formula  case  theory  remark  result
reaction Rh(Me-amd)(CO)2* → Rh(CO)2* + Me-amd* on Rh(111) precovered with 7.6 CO per nm²  1.57 nm² cell, Me-amd: N,N'-dimethylacetamidinate  harmonic transition-state theory on r2SCAN+rVV10//rev-vdW-DF2  the same calculation in rev-vdW-DF2 missed its lab check on clean surfaces' barriers; any barrier to entering the layer is left out; the slab's lower magnetic state isn't used; may be too fast, as any rise to the separated fragments isn't counted  base-10 logarithm of the reaction probability per incident gas molecule at 300 °C, if not blocked by the layer 0.0
the reaction Ir(C2H4)2(acac)* → Ir(CH3C(O)CC(CH3)O)(C2H4)2* + H* on Ir(211) precovered with 5.5 H per nm²  1.82 nm² cell, acac: acetylacetonate  harmonic transition-state theory on RPBE//rev-vdW-DF2  may be too fast, as any rise to the separated fragments isn't counted  base-10 logarithm of the reaction probability per incident gas molecule at 300 °C, if not blocked by the layer -19.4
the reaction Ru(CH2CHCHCH2)(PhEt)* → Ru(cyclo[C(CHCH3)CHCHCHCHCH])(CH2CHCHCH2)* + H* on Ru(0001) precovered with 0.6 PhEt per nm²  1.59 nm² cell, PhEt: ethylbenzene  harmonic transition-state theory on RPBE//rev-vdW-DF2  the barrier may be far too high, as the path may not begin at the reactant's lowest pose; may be too fast, as any rise to the separated fragments isn't counted  base-10 logarithm of the reaction probability per incident gas molecule at 300 °C, if not blocked by the layer -11.5
the reaction Mo((CH3)3CN)2Cl2* → Mo((CH3)3CN)Cl2* + (CH3)3CN* on Mo(110) precovered with 14.3 Zn per nm²  1.75 nm² cell  harmonic transition-state theory on rev-vdW-DF2  this method missed its lab check on clean surfaces' barriers; the barrier may be far too high, as the top wasn't joined to the reactant; no saddle, as the path falls straight to the products; may be too fast, as any rise to the separated fragments isn't counted  log10 of the fraction of gas-phase collisions with the surface that lead to reaction at 300 °C -5.1